Calculated properties

Calculations on LuTa₇O₁₉ in P6̄c2 with r2SCAN+rVV10 yield a highest AO figure of merit for longitudinal acoustic waves of 2.89 10⁻¹⁵ s³/kg, a largest Brillouin scattering figure of merit n⁷p²/ρv of 225 10⁻⁹ m² s/kg, a pressure derivative of the average refractive index (dn/dP) of -0.37 10⁻³ per GPa and a max. stress optical coefficient (SOC) of 20.08 per TPa. With r2SCAN+rVV10, we obtain for Zn₃BeSe₄ in I4̄2m a highest AO figure of merit for longitudinal acoustic waves of 2.99 10⁻¹⁵ s³/kg, a largest Brillouin scattering figure of merit n⁷p²/ρv of 58.6 10⁻⁹ m² s/kg, a pressure derivative of the average refractive index (dn/dP) of -0.33 10⁻³ per GPa and a max. stress optical coefficient (SOC) of 18.1 per TPa. Calculations on sodium ditungstate (Na₂W₂O₇) in P1̄ with r2SCAN+rVV10 yield a highest AO figure of merit for longitudinal acoustic waves of 7.12 10⁻¹⁵ s³/kg, a largest Brillouin scattering figure of merit n⁷p²/ρv of 151 10⁻⁹ m² s/kg, a pressure derivative of the average refractive index (dn/dP) of 8.80 10⁻³ per GPa and a max. stress optical coefficient (SOC) of 7.83 per TPa. With r2SCAN+rVV10, we obtain for In3GaO6 in R-3 a highest AO figure of merit for longitudinal acoustic waves of 2.52 10⁻¹⁵ s³/kg, a largest Brillouin scattering figure of merit n⁷p²/ρv of 115 10⁻⁹ m² s/kg, a pressure derivative of the average refractive index (dn/dP) of -4.12 10⁻³ per GPa and a max. stress optical coefficient (SOC) of 4.02 per TPa. With r2SCAN+rVV10, we obtain for monoclinic Cu2SiS3 in Cc a highest AO figure of merit for longitudinal acoustic waves of 33.03 10⁻¹⁵ s³/kg, a largest Brillouin scattering figure of merit n⁷p²/ρv of 556.1 10⁻⁹ m² s/kg, a pressure derivative of the average refractive index (dn/dP) of 0.80 10⁻³ per GPa and a max. stress optical coefficient (SOC) of 35.8 per TPa. With r2SCAN+rVV10, we obtain for AlSb in F-43m a highest AO figure of merit for longitudinal acoustic waves of 34.28 10⁻¹⁵ s³/kg, a largest Brillouin scattering figure of merit n⁷p²/ρv of 129 10⁻⁹ m² s/kg, a pressure derivative of the average refractive index (dn/dP) of -15.80 10⁻³ per GPa and a max. stress optical coefficient (SOC) of 31.3 per TPa. With r2SCAN+rVV10, we obtain for zircon-type ScVO4 in I41/amd a highest AO figure of merit for longitudinal acoustic waves of 1.73 10⁻¹⁵ s³/kg, a largest Brillouin scattering figure of merit n⁷p²/ρv of 214 10⁻⁹ m² s/kg, a pressure derivative of the average refractive index (dn/dP) of 1.44 10⁻³ per GPa and a max. stress optical coefficient (SOC) of 11.65 per TPa. Calculations on Ga₂SnTe in I4̄2d with r2SCAN+rVV10 yield a highest AO figure of merit for longitudinal acoustic waves of 274.46 10⁻¹⁵ s³/kg, a largest Brillouin scattering figure of merit n⁷p²/ρv of 14387 10⁻⁹ m² s/kg, a pressure derivative of the average refractive index (dn/dP) of -74.19 10⁻³ per GPa and a max. stress optical coefficient (SOC) of 16.03 per TPa.